First-principles data

Formula; Space group; Case; Theory; Work function [eV]
Hg₂Mg(110) surface; #139; -; r2SCAN; 4.0
Ti2TcCo; Fm-3m; (211) surface; r2SCAN; 3.8
BiO₂Sc₂(001) surface; #139; -; r2SCAN; 5.3
BSb₃Zr₅(11-20) surface; #193; -; r2SCAN; 4.2
MnCo5Ga2; I4/mmm; (101) surface; r2SCAN; 4.3
CdHf₃N(111) surface; #221; -; r2SCAN; 4.4
MgSb₂(013) surface; #71; -; r2SCAN+rVV10; 4.6
N₄TaZr₄(310) surface; #87; -; r2SCAN; 2.6